PdSi3Ti2V2 (Pmmm) by PBE -> density of electronic states g(E) within roughly 0.2 eV on either side of the Fermi level 0.822 states/eV per atom
AlGa2N4Sc (P-42m) by PET-OMat-S (machine-learned potential) -> average volume per atom 12 Å³ per atom